Calculated properties

HSE06-D3//r2SCAN+rVV10 gives ZnEt2 adsorbed on bare GaSb(110) (coverage 0.63 per nm², reacted: split into ZnC2H5 (on Sb) and C2H5 (on Ga), 1 Zn-C bond opened) (remark: the same calculation in r2SCAN+rVV10 missed its lab check; other products may be lower) a reactive adsorption energy from the gas (negative if exothermic) of -1.68 eV.
rev-vdW-DF2 with HSE06 band edges predicts that Ba at the Ca position in cubic calcium fluoride (chemical potentials referenced to the elemental phases) (remark: not checked against measurements) has a formation energy with Fermi level in mid gap of 1.02 eV and a most stable charge with Fermi level in mid gap of 0.00 e.
r2SCAN on r2SCAN+rVV10 geometries predicts that the reaction Na-O + NH3 → Na-NH2 + H-O of one molecule with one Na-O bond in amorphous-phase Na₂Si₂O₅ (attack at Na in 5-fold O coordination, breaking a typical 2.28 Å bond to O, which has 1 Si and 3 Na nearest neighbors and bond angles of 86°, 99° and 134° with that bond) (remark: barely checked against measurements; a learned potential made the glass; other bonds change too; probably about 0.2 eV too low, to judge by coupled cluster on molecules; the search is unsure in glasses with a metal; includes a lasting rearrangement of the glass) has a transition-state energy (relative to the free gas and the empty glass) of 1.91 eV.
r2SCAN on r2SCAN+rVV10 geometries predicts that a C atom (in C12H33HfN4; bonded to 3 H and C; one of 4 alike) of reacted Hf(NEtMe)4 (turned into C12H33HfN4 (with H from the slab, on O)) on amorphous HfO2 with 6.7 OH per nm² (coverage 0.42 per nm²) (remark: one small patch, and a learned potential made the glass; other products may be lower) has a Bader charge of C (ground state) of 0.01 e, a Bader charge of C (with the core hole, counting its charge) of -1.12 e, an adsorbate's gain of Bader electrons with the core hole (which overstates the charge transfer) of 0.07 and a range of the initial-state C 1s shifts over the like atoms (highest less lowest) of 0.44 eV.
r2SCAN molecular dynamics gives the recoil ejection of Cl from the surface of (110) surface of aluminum, initially bare, with 4.4 chlorine atoms added per square nanometer (outermost Cl coordinated to 1 Al of the surface, one run after a 4.973 eV kick straight out along the normal, lateral cell area 0.90 nm², 0 K) a force pulling the Cl back (at 10.17 fs) of 2.20 eV/Å, a force pulling the Cl back (at 22.26 fs) of 1.90 eV/Å, a force pulling the Cl back (at 36.47 fs) of 1.43 eV/Å, a force pulling the Cl back (at 50.37 fs) of 1.10 eV/Å, a force pulling the Cl back (at 70.02 fs) of 0.76 eV/Å and a force pulling the Cl back (at 92.87 fs) of 0.42 eV/Å.
r2SCAN molecular dynamics gives the recoil ejection of I from the surface of initially bare Cu(111), then modified (added I: 4.6 per nm²) (kick along the outward normal to the I atom, which has 3 I-Cu bonds to the surface and is outermost, 0.66 nm² cell at 0 K, one trajectory after a recoil of 3.092 eV) a greatest force pulling the I back of 1.51 eV/Å, a rise of the I at the greatest force of 0.70 Å, an angle of its flight from the normal (as the I comes clear) of 1 degrees, a kinetic energy of its lateral motion (as the I comes clear) of 0.00 eV, a kinetic energy of the slab (as the I comes clear) of 0.18 eV and a largest displacement in the slab (as the I comes clear) of 0.16 Å.
r²SCAN predicts that Al on Zr's site next to Ta on Hf's site in HfZrO4 (space group Pc) (polar orthorhombic phase, Hf and Zr in alternate (001) planes, charge 0) (remark: such values missed their lab check) has an initial-state O 1s binding-energy shift from the perfect crystal (one atom 4.0 Å from the defect's centre) of 0.22 eV.
rev-vdW-DF2 gives Rh in place of one Mo atom 1.4 Å below the Mo(100) surface (remark: this method missed its lab check on pure metals) a substitution energy (Rh taken from solid Rh, Mo returned to solid Mo) of 0.49 eV and a segregation energy (from the like site 4.6 Å deep, negative if this site is favored) of 0.15 eV.
transition-state theory with Eckart tunneling on PBE0-D3(BJ)//ωB97X-D3(BJ) predicts that the gas-phase ligand exchange CrO2Cl2 + SiH3N(CH3)2 → CrO2(N(CH3)2)Cl + SiH3Cl (remark: not checked against measurements) has a log10 of the rate constant in cm³ molecule⁻¹ s⁻¹ (100 °C, high-pressure limit) of -20.4, a log10 of the rate constant in cm³ molecule⁻¹ s⁻¹ (200 °C, high-pressure limit) of -19.6, a log10 of the rate constant in cm³ molecule⁻¹ s⁻¹ (300 °C, high-pressure limit) of -18.9 and a log10 of the rate constant in cm³ molecule⁻¹ s⁻¹ (400 °C, high-pressure limit) of -18.5.
r2SCAN+rVV10 on r2SCAN geometries predicts that one impact of a neutral 35 eV Ar atom on bare Si(100), with buckled dimers (p(2×2)) (incident along the normal, aimed at a point 0.1 Å from the middle of the widest gap between the top atoms, on a line that passes 2.00 Å from Si 1.4 Å below the top and 0.10 Å from Si 2.7 Å below the top, slab at 0 K, at the moment of the greatest force on the projectile) (remark: not checked against measurements; one trajectory, not a mean) has a potential energy (relative to the slab at rest and the projectile far away) of 17.71 eV.
DD-PBE0 on HSE06 geometries predicts that Ca at the Al position next to Zr at the Al position in corundum (alumina) (q = +1, S = 1/2, approximately C1 symmetry) has a net spin on all the Al atoms of -0.02 electrons, a net spin on all the Ca atoms of 0.01 electrons, a net spin on all the O atoms of 1.00 electrons and a net spin on all the Zr atoms of 0.00 electrons.
HSE06-D3(BJ)//r2SCAN+rVV10 gives the reaction O-AlBr2* + H2O → O-AlBr(OH)* + HBr (co-reactant's ligand exchange; following O-H* + AlBr3 → O-AlBr2* + HBr; the grafted Al is bonded to one O and one OH of the surface) on α-cristobalite SiO₂(101) at a hydroxyl coverage of 4.9 nm⁻² (one OH per silanol Si) (simulation cell of area 1.63 nm²) (remark: r2SCAN+rVV10 missed its lab check on barriers; a higher saddle may lie on the way; a lower path may exist; the products lie above the transition state; the saddle covers only part of the step) an activation barrier (from the adsorbed state) of 1.22 eV, a transition-state energy (relative to the separated reactants) of 0.15 eV and an overall barrier (largest rise from any state to a later one, desorption included) of 1.71 eV.
ωB97M-V/SMD//B3LYP-D4 gives hydrolytic Ge–O scission in aqueous acid (H₃O⁺) of the Ge(OH)₃-OSiH₃ cluster representing the oxide of SiGe (associative pathway, 4 additional explicit waters, etchant concentration 1 mol/L) (remark: this method missed its lab check; probably too high, as the hydronium must stay beside the bond) an electronic energy of the reactant complex relative to the separated reactants of -45.2 kJ/mol, an electronic energy of the first transition state relative to the separated reactants (Ge-O forms) of -26.9 kJ/mol, an electronic energy of the first intermediate relative to the separated reactants (adduct) of -40.9 kJ/mol, an electronic energy of the second transition state relative to the separated reactants (H transfer) of -20.8 kJ/mol, an electronic energy of the second intermediate relative to the separated reactants (adduct) of -26.7 kJ/mol and an electronic energy of the third transition state relative to the separated reactants (H transfer) of -19.5 kJ/mol.
PBEsol on HSE06 geometries gives Si on In's site next to a vacancy of In in zinc-blende InP (space group F-43m) (charge -1, spin 1/2, about C1 symmetry, nucleus: P with 3 In at 2.51 to 2.53 Å, 3.95 Å from the atom with the most spin) (remark: the isotropic part lacks core polarization; in a test radical the isotropic part was over 25% off the all-electron value) an isotropic ³¹P hyperfine coupling a of 77.7 MHz and an axial ³¹P hyperfine coupling b (A∥ = a + 2b) of 14.9 MHz.
ωB97M-V//r2SCAN+rVV10 gives WCl₅/fluorinated m-ZrO₂(1̄11) (18.0 F nm⁻²) (molecularly adsorbed at 0.75 per nm²) (remark: not checked against measurements; the surface is metastable, as it has a lower form; a bond of the surface opens) an adsorption energy (negative if bound) of -1.15 eV.
DLPNO-CCSD(T)/CBS//B3LYP-D4 plus ωB97M-V/SMD solvation with no outer waters gives the aqueous complexation reaction [Bi(NH₃)₃(H₂O)₅]3+ + NH₃ = [Bi(NH₃)₄(H₂O)₄]3+ + H₂O (remark: the same calculation in ωB97M-V/SMD missed its lab check; the method's mean absolute error on like measurements is 9.5 log units) a log10 of the binding constant at 25 °C of 3.6.